First-principles data

DD-r²SCAN + one-dimensional multiphonon theory with HSE06 coupling predicts that a complex of Sn incorporated on the Hf sublattice and a vacant O site in monoclinic HfO2 (3-fold Hf-coordinated O site, mean distance 2.08 Å, total magnetic moment 0 μB for q = +2 and 1 μB for q = +1, metastable configuration for q = +2) (remark: one charge is never the lowest (negative U); from an extrapolated curve; other routes probably dominate; depends on where the coupling is taken; such values missed their lab check badly, and real capture can be far faster) has a σn(T = 300 K) for direct multiphonon capture of an electron at a defect of charge +2 of 6.6e-20 cm².